{"formula": "ordered SnS1.25Se0.75", "sg": "P3m1, No. 156", "case": "tantalum incorporated on the tin sublattice (site 2 of 4), doped with 25% tantalum", "xc": "PBE0", "remark": "doubtful", "total magnetic moment per cell [Bohr magnetons]": 0.120, "highest spin magnetic moment among all atomic sites [Bohr magnetons]": 0.090}
{"formula": "SnGe2N4", "sg": "P21/m", "case": "neutral Sn vacancy, 28-atom cell", "xc": "r2SCAN+rVV10", "total magnetic moment per cell [Bohr magnetons]": 4, "highest spin magnetic moment among all atomic sites [Bohr magnetons]": 0.647}
{"formula": "Hf3S4Se2", "sg": "P3m1", "case": "neutral Se vacancy (site 1 of 2), 36-atom cell", "xc": "SCAN", "remark": "doubtful: the moment doesn't fit the electron count, so bands are partly filled on this k-mesh", "total magnetic moment per cell [Bohr magnetons]": 1.688, "highest spin magnetic moment among all atomic sites [Bohr magnetons]": 0.257}
{"formula": "LaYH6O6", "sg": "P-6", "case": "neutral Li interstitial, 28-atom cell", "xc": "DFT-PBE", "total magnetic moment per cell [Bohr magnetons]": 1, "highest spin magnetic moment among all atomic sites [Bohr magnetons]": 0.115}
{"formula": "GaAlN2", "sg": "P3m1", "case": "Zn substituting for Ga, 1 in 9", "xc": "DFT-PBE", "remark": "doubtful: the moment doesn't fit the electron count, so bands are partly filled on this k-mesh", "total magnetic moment per cell [Bohr magnetons]": 0.779, "highest spin magnetic moment among all atomic sites [Bohr magnetons]": 0.104}
{"formula": "table salt", "case": "selenium incorporated on the chlorine sublattice, on 1 of 16 sublattice sites", "xc": "DFT (r2SCAN)", "total magnetic moment per cell [Bohr magnetons]": 0.998, "highest spin magnetic moment among all atomic sites [Bohr magnetons]": 0.486}
{"formula": "aluminium arsenide", "case": "neutral aluminum on the arsenic site, 54 atoms per supercell", "xc": "DFT-PBEsol", "total magnetic moment per cell [Bohr magnetons]": 2, "highest spin magnetic moment among all atomic sites [Bohr magnetons]": 0.587}
{"formula": "GaAlO3", "sg": "Cm, No. 8", "case": "cadmium incorporated on the gallium sublattice (4-fold site), on 1 of 6 sublattice sites", "xc": "AM05", "total magnetic moment per cell [Bohr magnetons]": 1, "highest spin magnetic moment among all atomic sites [Bohr magnetons]": 0.186}
{"formula": "Al2AsSb", "sg": "P1", "case": "neutral Sb vacancy (site 3 of 3), 24-atom cell", "xc": "DFT-PBE", "remark": "doubtful", "total magnetic moment per cell [Bohr magnetons]": 0.394, "highest spin magnetic moment among all atomic sites [Bohr magnetons]": 0.059}
{"formula": "tausonite (strontium titanium oxide)", "case": "lanthanum incorporated on the strontium sublattice, on 1 of 8 sublattice sites", "xc": "DFT (r2SCAN)", "remark": "doubtful", "total magnetic moment per cell [Bohr magnetons]": 0.178, "highest spin magnetic moment among all atomic sites [Bohr magnetons]": 0.023}
{"formula": "ordered Mg0.5Cd0.5Te", "sg": "R3m, No. 160", "case": "vanadium incorporated on the cadmium sublattice, +0.75% (0001) biaxial strain ({111} of the parent cubic lattice), 25% V-doped", "xc": "DFT-PBE", "total magnetic moment per cell [Bohr magnetons]": 3, "highest spin magnetic moment among all atomic sites [Bohr magnetons]": 2.406}
{"formula": "KHgAs", "sg": "P63/mmc, No. 194", "case": "neutral arsenic vacancy defect, 24 atoms per supercell", "xc": "PBE+D3", "remark": "doubtful", "total magnetic moment per cell [Bohr magnetons]": 0.271, "highest spin magnetic moment among all atomic sites [Bohr magnetons]": 0.013}
{"formula": "ordered Ga0.8Al0.2As", "sg": "R3m, No. 160", "case": "cadmium incorporated on the gallium sublattice (site 4 of 4), on 1 of 16 sublattice sites", "xc": "DFT (LDA)", "remark": "doubtful", "total magnetic moment per cell [Bohr magnetons]": 0.465, "highest spin magnetic moment among all atomic sites [Bohr magnetons]": 0.096}
{"formula": "GeSi2N4", "sg": "Pm, No. 6", "case": "carbon incorporated on the nitrogen sublattice (site 4 of 8), doped with 6.25% carbon", "xc": "DFT-PBEsol", "total magnetic moment per cell [Bohr magnetons]": 1, "highest spin magnetic moment among all atomic sites [Bohr magnetons]": 0.373}
{"formula": "beta-Si3N4", "sg": "P63/m", "case": "neutral Si vacancy, 28-atom cell", "xc": "DFT-PBE", "remark": "doubtful", "total magnetic moment per cell [Bohr magnetons]": 3.999, "highest spin magnetic moment among all atomic sites [Bohr magnetons]": 0.620}
{"formula": "ordered Ge0.5Si2.5N4", "sg": "I-4, No. 82", "case": "neutral nitrogen vacancy defect (next to 1 Ge and 2 Si), 28 atoms per supercell", "xc": "DFT (r2SCAN)", "total magnetic moment per cell [Bohr magnetons]": 0.999, "highest spin magnetic moment among all atomic sites [Bohr magnetons]": 0.176}
{"formula": "Cs2PbO3", "sg": "Cmcm, No. 63", "case": "nitrogen incorporated on the oxygen sublattice (3-fold site), doped with 8.33% nitrogen", "xc": "DFT-PBEsol", "total magnetic moment per cell [Bohr magnetons]": 1}
{"formula": "boron nitride", "sg": "Fmm2, No. 42", "case": "neutral nitrogen vacancy defect, 24 atoms per supercell", "xc": "rev-vdW-DF2", "remark": "doubtful: the moment doesn't fit the electron count, so bands are partly filled on this k-mesh", "total magnetic moment per cell [Bohr magnetons]": 0.716, "highest spin magnetic moment among all atomic sites [Bohr magnetons]": 0.069}
{"formula": "spinel Sn3N4", "sg": "Fd-3m", "case": "neutral Sn vacancy (4-fold site), 28-atom cell", "xc": "DFT-PBE", "total magnetic moment per cell [Bohr magnetons]": 4.001, "highest spin magnetic moment among all atomic sites [Bohr magnetons]": 0.526}
{"formula": "ScGaAl2O6", "sg": "R3, No. 146", "case": "silicon incorporated on the gallium sublattice, on 1 of 4 sublattice sites", "xc": "DFT (LDA)", "remark": "doubtful", "total magnetic moment per cell [Bohr magnetons]": 0.000, "highest spin magnetic moment among all atomic sites [Bohr magnetons]": 0.000}
{"formula": "B3 beryllium selenide", "case": "antimony incorporated on the selenium sublattice, on 1 of 27 sublattice sites", "xc": "PBE+D3(BJ)", "remark": "doubtful: the moment doesn't fit the electron count, so bands are partly filled on this k-mesh", "total magnetic moment per cell [Bohr magnetons]": 0.778, "highest spin magnetic moment among all atomic sites [Bohr magnetons]": 0.096}
{"formula": "InGaS2", "sg": "P-6m2", "case": "neutral In vacancy, 32-atom cell", "xc": "PBE+D3(BJ)", "remark": "doubtful: the moment doesn't fit the electron count, so bands are partly filled on this k-mesh", "total magnetic moment per cell [Bohr magnetons]": 0.555, "highest spin magnetic moment among all atomic sites [Bohr magnetons]": 0.027}
{"formula": "GeSi2O6", "sg": "C2, No. 5", "case": "neutral germanium vacancy defect, 36 atoms per supercell", "xc": "DFT-PBE", "total magnetic moment per cell [Bohr magnetons]": 4, "highest spin magnetic moment among all atomic sites [Bohr magnetons]": 0.662}
{"formula": "ordered Si0.75Ge0.25O2", "sg": "R-3, No. 148", "case": "antimony incorporated on the silicon sublattice, on 1 of 6 sublattice sites", "xc": "DFT (r2SCAN)", "total magnetic moment per cell [Bohr magnetons]": 0.969, "highest spin magnetic moment among all atomic sites [Bohr magnetons]": 0.329}